r²SCAN predicts that the lead gallium oxide PbGa4O7 in Pmn2_1 has a mean atomic volume of 14 Å3/atom.